First-principles data

compound; system; method; remark; C_Q(¹⁷O) [MHz]; EFG asymmetry parameter η
low-density amorphous InGaZnO4 (4.75 g/cm³); "O atom (bonded to 3 Ga; 3.49 Å from the defect) at interstitial H (charge +1; as a hydroxyl; nearest metals Ga at 2.5 Å, In at 2.8 Å, In at 2.9 Å, In at 3.0 Å and In at 3.0 Å)"; DFT (r2SCAN); "such values missed their lab check; a learned potential made the glass; includes a lasting rearrangement of the glass"; 4.41; 0.10